Calculated properties

## cubic indium phosphide (#216), Si–vacancy defect pair (SiIn–VP), charge 0, Cs symmetry, atom: the defect's Si, with 3 P as neighbours
r²SCAN results
largest eigenvalue of the on-site force-constant matrix (all other atoms held fixed): 7.89 eV/Å²
middle eigenvalue of the on-site force-constant matrix with all other atoms held fixed: 7.51 eV/Å²
on-site force constant along the softest direction (all other atoms fixed): 6.44 eV/Å²

## wurtzite Al0.75Sc0.25N with Be on 8.33% of the cation sites and O on 8.33% of the anion sites, cell relaxed to zero stress, single Al32Sc12Be4N44O4 SQS, all units switched together via the layered hexagonal phase
r2SCAN+rVV10 results
remark: not checked against measurements
barrier height for polarization switching: 117.5 meV per formula unit
energy difference between the reversed and initial states at fixed dopant positions: 1.7 meV per formula unit
Ps along c (ΔP/2): 114.2 μC cm⁻²

## a bilayer of H-WSeTe (Se-W-Te from the bottom) in AbA AcA stacking, sites lettered from the bottom, anions in capitals
rev-vdW-DF2 results
remark: not checked against measurements; sensitive to the choice of valence shells
relative energy with respect to AbA BaB stacking: 87.23 meV per unit cell
d_int (distance between the layers' facing atomic planes): 3.917 Å

## CH3CH adsorbed on Al/Cu-terminated η2-CuAl(001) (axes b < c < a)
optB88-vdW//rev-vdW-DF2 results
remark: the same calculation in rev-vdW-DF2 missed its lab check
formation energy w.r.t. CH4(g) + H2(g): 1.24 eV

## an O vacancy near the interface of GeO2 on Ge(001), 0.6 Å into the amorphous GeO2 from interface 1, total charge 0, reaction: among the atoms of Ge-Ge + HCl, a step that breaks Ge-Ge and O-H and forms Ge-Cl, Ge-O, Ge-H and Ge-O
HISS + transition-state theory with a kT/h prefactor results
remark: one path at one site in one model; a more direct path may be much lower; may include a change elsewhere in the stack; not checked against measurements
log10 kf (kf in s⁻¹, ZPE-corrected) at 125 °C: 6.6
log10 kf (kf in s⁻¹, ZPE-corrected) at 400 °C: 9.4
base-10 logarithm of the reverse rate constant (s⁻¹) including zero-point energy at 125 °C: -18.1
base-10 logarithm of the reverse rate constant (s⁻¹) including zero-point energy at 400 °C: -5.2

## Al single atom on pristine 1T-phase PtS2 monolayer, free-standing
HSE06+rVV10 on r2SCAN+rVV10 geometries results
remark: the same calculation in r2SCAN+rVV10 missed its lab check; at its deepest site the atom has taken the place of one Pt, which it pushed off
adsorption energy at the most stable site, relative to the isolated atom (positive = bound): 4.46 eV

## bare CoSi2(111), ending in a Si-Co-Si trilayer, ordered monolayer of the amine C10H6F17N (R-NH2 → RNH2*, R = 1H,1H,2H,2H-perfluorodecyl)
BEEF-vdW on rev-vdW-DF2 geometries results
remark: this kind of calculation missed its lab check
coverage Γ of lowest E per molecule (tested at 2.34, 2.73 and 3.28): 2.34 molecules/nm²

## dissociation of adsorbed Si2H6 into adsorbed SiH3SiH2 and adsorbed H on the Si-terminated (011) surface of PtSi (b < a < c setting) precovered with 17.7 Pt per nm², slab cell with a surface area of 1.58 nm²
RPBE//rev-vdW-DF2 results
remark: no saddle, as the path falls straight to the products; a reactant or product has no intact minimum
E_max(proposed path) − E(gas-phase reactant): 0.70 eV

## GaAs (gallium arsenide) (#216), F_i at the As core of the Lomer edge dislocation, Burgers vector 1/2⟨110⟩, line along ⟨110⟩, glide plane (001), core structure: 5/7 ring, one defect per 16.0 Å of line
r²SCAN results
remark: the crystal between the cell's cores is strongly sheared
dNN(F) at the dislocation core, q = -1: 1.90 Å
Loewdin partial charge of the fluorine atom at the dislocation core, for overall defect charge -1: -0.51 e
distance of the lowest-energy site from the dislocation core centre, charge state -1: 1.6 Å
excess Voronoi cell volume in the defect-free core at its preferred segregation site (charge state -1): 12.9 %

## pristine Al(111), surface Al atom (bonded to 4 Al, and to 2 N of the adsorbate; 0.5 Å above the adsorbate-free surface's top heavy atom) beside the adsorbed product of the step N2H4 → NH2* + NH2* (N2H4 dissociates at its N-N bond), adsorbed at a surface density of 0.91 × 10¹⁴ per cm²
PBEsol ΔSCF on r2SCAN+rVV10 geometries results
remark: its lab check passed, but had no case like this; the product may have lower forms
Al 2p3/2 binding energy (referenced to the Fermi level, calibrated to one measured line): 73.45 eV
aluminum 2p3/2 core-electron binding energy shift (ΔCEBE) from the same level in the substrate: 0.80 eV

## amorphous indium-zinc oxide (1:2 In:Zn), 48 Zn atoms, quenched sample no. 7, free of defects
r²SCAN results
remark: not checked against measurements; a learned potential made the glass
standard deviation of per-atom Zn 1s binding-energy shifts in the initial-state approximation: 0.24 eV
initial-state min(EB) − ⟨EB⟩ for Zn 1s: -0.50 eV
highest initial-state Zn 1s binding energy minus the mean for the same atoms: 0.77 eV

## polar Pca2₁ HfO2 containing Gd on 6.25% of cation sites together with compensating O-site vacancies on 1.56% of O sites, (111) film, in-plane biaxial strain 0%, a single quasi-random Hf30Gd2O63 configuration, best (lowest) unconstrained path found for reversing P in 32 f.u.
r²SCAN results
remark: not checked against measurements
barrier height for polarization switching: 47.0 meV per formula unit

## Hf0.5Zr0.5O2:(Y,V) in the polar Pca2₁ phase, on 9.38% and 9.38% of cation sites respectively, stress-free, Hf13Zr13Y3V3O64 SQS supercell, one configuration
r2SCAN+rVV10 results
remark: the polar phase is strongly distorted
effective coordination number around V: 4.5
average bond length of V: 1.822 Å
effective coordination number around O: 3.0
average bond length of O: 2.079 Å

## a single Al adatom on Au(111) under 1.5% of biaxial compression
transition-state theory on r2SCAN+rVV10 results
remark: not checked against measurements
Γ_hop per path in the easiest direction at 25 °C: 5.1e+10 s⁻¹
Γ_hop per path in the easiest direction at 100 °C: 1.2e+11 s⁻¹

## anatase titanium dioxide (#141), N incorporated on the O sublattice (NO), spin state with total moment 1 μB for defect charge +2 and 0 μB for defect charge +1, metastable form of the defect at charge +2
HSE results
remark: one charge is never the lowest (negative U)
(2+/1+) thermodynamic transition level above the valence band edge: 2.48 eV
(2+/1+) thermodynamic transition level below the conduction band edge: 1.20 eV

## β-Si3N4(0001) slab with 6.0 NH2 and 6.0 NH surface sites per nm², reaction Al-N-H* + SiH2Cl2 → Al-N-SiH2Cl* + HCl (next cycle's ligand exchange; following N-H* + AlMe3 → N-AlMe2* + CH4 and then N-AlMe2* + NH3 → N-AlMe(NH2)* + CH4 and then N-AlMe(NH2)* + NH3 → N-Al(NH2)2* + CH4; the grafted Al is bonded to one N and two NH2 of the surface), A_cell = 1.50 nm²
r2SCAN+rVV10 results
saddle-point distance R(Si···N) of the bond formed in the reaction: 1.73 Å
TS bond length of the scissile N-H bond: 1.61 Å
TS bond length of the scissile Si-Cl bond: 2.99 Å

## VN (P-6m2), Bi migration by the vacancy mechanism, on V's site, paired with a vacancy of V
optB86b-vdW on r2SCAN geometries results
remark: not checked against measurements; a structure wasn't relaxed in its final electronic state
solute–vacancy binding energy (positive = attractive): 1.12 eV

## amorphous indium-zinc oxide (1:5 In:Zn), In atom (bonded to 5 O; to 6 O without the defect; 2.45 Å from the defect) at an O vacancy holding two H (charge 0; as two H on metals; the missing O was bonded to 2 In and 2 Zn; nearest metals Zn at 1.9 Å, In at 2.2 Å, In at 2.5 Å, Zn at 2.7 Å and Zn at 3.6 Å)
r²SCAN results
remark: not checked against measurements; a learned potential made the glass; with the core hole its sign may differ
In 1s binding energy shift in the initial-state approximation, relative to the In mean in the pristine film: 0.22 eV
ΔEB(In 1s, initial state) with respect to the same site in the defect-free cell: -0.01 eV

## wurtzite AlN (P63mc), Ca on Al's site, charge +1, spin 1, about Cs symmetry, nucleus: Ca with 5 N at 2.16 to 2.85 Å, part of the defect, 2.23 Å from the atom with the most spin
r2SCAN on HSE06 geometries results
remark: the isotropic part lacks core polarization
a_iso for calcium-43: -10.1 MHz
anisotropic ⁴³Ca hyperfine constant b (A∥ = a + 2b): 3.56 MHz

## Al3Ta(110) surface reaction Al(CH3)2Cl* → Al(CH3)2* + Cl* (Al-terminated slab, 17.2 at./nm² of preadsorbed Al), slab cell with a surface area of 1.4 nm²
r2SCAN+rVV10//rev-vdW-DF2 results
remark: this method puts whole depositions too far uphill
energy change of the surface reaction, each species adsorbed on its own: -0.22 eV

## CH_S in free-standing monolayer 1T-ZrS2
rev-vdW-DF2 results
remark: a carrier spreads over the cell; not checked against measurements
formation energy when neutral (from graphite, H2 gas and α-S): 3.73 eV

## zinc-blende boron phosphide, Hf incorporated on the B sublattice (HfB), relaxed off-site Hf configuration, +1 charge state
HSE06 (partly with r2SCAN force constants) + T-matrix results
remark: not checked against measurements; from a small supercell, whose images affect the defect strongly
ν_res, lowest resonant scattering frequency of phonons, sharp or broad, from phase shifts: 2.9 THz

## diamond (carbon), Rh substitutional (RhC), net magnetization 1 μB (q = 0), 0 μB (q = -1)
r²SCAN results
remark: the spin is unsure; this method missed its lab check
(0/1−) thermodynamic transition level above the valence band edge: 3.77 eV
(0/1−) thermodynamic transition level below the conduction band edge: 0.59 eV

## monoclinic zirconia, N incorporated on the O sublattice (NO), O site with 3 Zr ligands, mean bond length 2.09 Å, net spin moment 1 μB when the charge is 0 and 0 μB when it is -1, metastable geometry at charge -1
HSE results
remark: one charge is never the lowest (negative U); the host also self-traps holes; such energies were too low in their lab check
vertical transition energy for radiative hole capture, initial charge state -1: 0.90 eV
vertical optical transition energy for hole ionization at q = 0: 3.21 eV